DFT results

At the HSE06 level, SrNiOsP2 [I-4m2, No. 119] shows a computed band gap of 0.00 eV.

According to r²SCAN+rVV10, CsCrGeTe3 [P21/m] has a quadrupole coupling size (Cr) of 2.40 MHz, a highest NQR line (Cr) of 1.30 MHz, a field gradient Vzz (Ge) of -6.59 ×10²¹ V/m², a field gradient's asymmetry (Ge) of 0.17, a quadrupole coupling size (Ge) of 31.2 MHz and a highest NQR line (Ge) of 5.19 MHz.

At the r²SCAN+U level, TaV2O6 [Amm2, No. 38] shows an electrons per atom (filled shells, Ta 5d) of 2.3, a band centre from the valence band top (filled shells, Ta 5d) of -5.80 eV, an electrons per atom (filled shells, V 3d) of 3.0, a band centre from the valence band top (filled shells, V 3d) of -3.30 eV, an electrons per atom (filled shells, O 2p) of 4.9 and a band centre from the valence band top (filled shells, O 2p) of -4.53 eV.

At the r2SCAN level, SrCuAu11 [C2/m, No. 12] shows a formation energy of -0.22 eV/atom.

According to HSE06, Fr2BaP2O6 [R-3m, No. 166] has a computed band gap of 5.67 eV.

According to r2SCAN, HfZrAu [I4mm] has a colour CIELAB (L*) of 78, a colour CIELAB (a*) of 1, a colour CIELAB (b*) of -1 and a colour CIELAB (C*) of 2.

According to r2SCAN, NaMoO2(AsO4) [Pca21] has an energy above hull of 0.0 meV/atom, a cohesive energy of 4.80 eV/atom and a density of 3.85 g/cm³.

At the r2SCAN level, TaNbGaB [P-3m1, No. 164] shows a permittivity at 633 nm (ε1) of 6.5 and a permittivity at 633 nm (ε2) of 18.

At the r2SCAN level, lanthanum platinum borocarbide (LaPt2B2C) [I4/mmm, No. 139] shows a plasma frequency of 4.78 eV, a rms Fermi velocity of 5.87 ×10⁵ m/s, a resistivity times mean free path of 13.4 ×10⁻¹⁶ Ω m², a lowest plasma frequency of 4.70 eV, a highest plasma frequency of 4.93 eV and a resistivity times mean free path along best axis of 12.5 ×10⁻¹⁶ Ω m².

According to r2SCAN, SmNi2Si2 [I4/mmm, No. 139] has a formation energy of -0.86 eV/atom.

According to r2SCAN, ScHfC [Pmmn] has a plasma frequency of 3.24 eV, a rms Fermi velocity of 3.31 ×10⁵ m/s, a resistivity times mean free path of 16.5 ×10⁻¹⁶ Ω m², a lowest plasma frequency of 2.44 eV, a highest plasma frequency of 3.59 eV and a resistivity times mean free path along best axis of 14.0 ×10⁻¹⁶ Ω m².

According to r²SCAN+rVV10, copper(II) perrhenate (CuRe2O8) [P-1, No. 2] has a hole mass (at 12° from b) of 2.4 m_e, a hole mass (at 24° from a) of 13 m_e and a hole mass (at 19° from the normal to the ab plane) of 23 m_e.